DFT results

[DFT-PBEsol] CuInS₂ (copper indium sulfide) (#156) (remark: doubtful: it includes the strain energy of another functional's geometry): energy difference ΔE with respect to the I4̄2d phase = 75.00 meV atom⁻¹
[MACE-MPA-0 (machine-learned potential)] In2CS (P3m1), +2% biaxial strain in the (0001) plane, other dimensions held: lowest optical phonon frequency at Γ (imaginary shown as negative) = 48.67 cm-1
[HSE06@PBE] NaMgHBr₂ (#47), at 2 GPa: calculated band gap = 4.9 eV
[DFT-PBE] half-Heusler TaFeSb (#216): static εr = 37
[DFT-PBEsol] SnPbGeSi (#25), -1.5% biaxial strain in the (001) plane: mean atomic volume = 29 Å^3/atom
[DFT-PBEsol] Ba₂ZrGeO₆ (#38) (remark: without LO-TO splitting): highest phonon wavenumber at q = 0 (without LO–TO splitting) = 714 cm-1
[PET-MAD-S 1.6 (machine-learned potential)] SnGeC₄ (#156) (remark: doubtful: the cell is unstable against strain in DFT): bulk modulus K = 173 GPa
[DFT-PBEsol] Pb₂GeSe₃ (#164): enthalpy of formation = -0.4 eV atom⁻¹